Computed values

Crystal  System  Theory  Centre-of-mass distance to the sheet's mid-plane [Å]  Lateral distance of the center of mass from the defect center [Å]  Angle between the line from the molecule's Cl to its H and the normal that points away from the sheet [degrees]  net charge of the molecule from Bader analysis [e]  Closest H(molecule)···C(sheet) contact [Å]  Shortest distance from the molecule's H to the sheet's H [Å]
isolated HCl molecule on unsupported graphene with a V_10 pore (two fused hexagons removed) terminated by 8 H atoms, one per edge atom  physisorbed  r2SCAN+rVV10  2.01  0.63  111  -0.01  2.39  2.23